Calculated properties

formula; system; method; remark; result
Co(CH₂CHCH₂) adsorbate on the Co/Si-terminated CoSi(100) facet; -; rev-vdW-DF2; this method missed its lab check; E_f [reference phases: Co(s), CH₄(g), H₂(g)] 2.37 eV
RhF adsorbed on B-precovered Rh(111) with 23.8 B atoms per nm²; 1.01 nm² of surface per periodic cell; r2SCAN+rVV10//rev-vdW-DF2; "the same calculation in rev-vdW-DF2 missed its lab check on clean surfaces; the surface itself rearranges; a bond is so stretched that an adsorbate may be little more than its pieces; the layer rearranges into a lower form than its reference; the layer has a lower arrangement that the search missed; the slab's lower magnetic state isn't used"; "E_f [reference phases: Rh(s), HF(g), H₂(g)] -0.96 eV; adsorption energy penalty vs. the clean surface (positive = weaker binding) -1.97 eV"
interstitial O in amorphous In-Ga-Zn oxide (In:Ga:Zn = 4:1:1); at a site where it rests at charge 0 as a peroxide ion, with O bonded to In at 2.12 Å, In at 2.29 Å, and O bonded to Ga at 2.07 Å, In at 2.17 Å, In at 2.49 Å, Fermi level at the conduction band minimum, against ½O2; HISS; "a learned potential made the glass; not checked against measurements, and a related check on crystals missed; a single hole may be bound too weakly; one site in one model"; charged-state formation energy (q = -1) -0.43 eV
CN/Co(0001); -; RPBE//rev-vdW-DF2; the same calculation in rev-vdW-DF2 missed its lab check; formation energy referenced to gas-phase CH₄, NH₃ and H₂ 2.63 eV